{"compound": "molybdenum nickel zinc boride (MoNi20Zn2B6)", "space_group": "F-43m", "method": "r2SCAN", "magnetic moment per atom [μB per atom]": 0.00}
{"compound": "MnZn7In16Sn8Sb31I", "space_group": "P1", "method": "r²SCAN+rVV10", "remark": "the magnetic order is undecided", "magnetic moment per atom [μB per atom]": 0.00}
{"compound": "La7Sc8ThO24", "space_group": "P-1", "method": "r2SCAN", "magnetic moment per atom [μB per atom]": 0.00}
{"compound": "silver(I) sulfide", "space_group": "P4_32_12", "method": "r2SCAN", "magnetic moment per atom [μB per atom]": 0.00}
{"compound": "intermetallic IrCd4", "space_group": "Im-3m", "method": "r2SCAN", "magnetic moment per atom [μB per atom]": 0.00}
{"compound": "Pd9Hf3K2As3P4", "space_group": "P-6", "method": "r²SCAN+rVV10", "magnetic moment per atom [μB per atom]": 0.00}
{"compound": "rubidium indium telluride (RbIn2Te4)", "space_group": "C2/m", "method": "r²SCAN+rVV10", "magnetic moment per atom [μB per atom]": 0.00}
{"compound": "Na2Ba4O5", "space_group": "P-3m1", "method": "r²SCAN+rVV10", "magnetic moment per atom [μB per atom]": 0.00}
{"compound": "Sr2Si5N8", "space_group": "Cc", "method": "r2SCAN", "magnetic moment per atom [μB per atom]": 0.00}
{"compound": "ilmenite sodium niobium oxide", "method": "PBEsol", "magnetic moment per atom [μB per atom]": 0.00}
{"compound": "Cu2MgSiS4", "space_group": "Pmn21", "method": "HSE06", "magnetic moment per atom [μB per atom]": 0.00}
{"compound": "ZnB4N4", "space_group": "P31m", "method": "r2SCAN", "magnetic moment per atom [μB per atom]": 0.00}
{"compound": "intermetallic Nb4RuPt3", "space_group": "I4/mmm", "method": "r2SCAN", "magnetic moment per atom [μB per atom]": 0.00}
{"compound": "Ti2InSn", "space_group": "I4/mmm", "method": "r2SCAN", "magnetic moment per atom [μB per atom]": 0.00}
{"compound": "Tl3Sb3O11", "space_group": "R-3", "method": "r2SCAN", "remark": "the magnetic order is undecided", "magnetic moment per atom [μB per atom]": 0.00}
{"compound": "lanthanum aluminum oxide (La4Al2O9)", "space_group": "P2_1/c", "method": "HSE06", "magnetic moment per atom [μB per atom]": 0.00}